Task: estimate the DFT (r2SCAN) result for trigonal InAl2N3 (P-3m1) (under an applied pressure of 6 GPa).
Answer: unit-cell edge length a 2.977 Å, lattice parameter c 7.398 Å, density 6.165 g/cm^3, average nearest-neighbor distance 2.079 Å, shortest bond length from In to its first coordination sphere 2.251 Å and longest center-to-vertex distance in the In coordination polyhedron 2.251 Å

Task: estimate the DFT (r2SCAN) result for Zr3MoRh2 (P4/mmm).
Answer: unit-cell edge length a 3.318 Å, lattice parameter c 9.783 Å, density 8.872 g/cm^3 and average nearest-neighbor distance 2.828 Å

Q: What does DFT (r2SCAN) give for K2TeBr4I2 (I4/m) (-1.5% biaxial strain in the (001) plane)?
A: The unit-cell edge length a is 7.522 Å, the lattice parameter c is 11.69 Å, the density is 3.913 g/cm^3, the average nearest-neighbor distance is 2.949 Å, the shortest bond length from Br to its first coordination sphere is 2.719 Å and the longest center-to-vertex distance in the Br coordination polyhedron is 2.719 Å.

Q: What does DFT (r2SCAN) give for tetragonal ZnGa2GeN4 (I-42m) (+3% equibiaxial strain in (001))?
A: The unit-cell edge length a is 4.667 Å, the lattice parameter c is 8.574 Å, the density is 5.930 g/cm^3, the average nearest-neighbor distance is 1.923 Å, the shortest bond length from N to its first coordination sphere is 1.877 Å and the longest center-to-vertex distance in the N coordination polyhedron is 2.064 Å.